- HfFeSi (#62): DFT-PBEsol net magnetic moment μ 0.00 μB per atom
- Pt₂OCl₂ (#141): r2SCAN+rVV10 net magnetic moment μ 0.00 μB per atom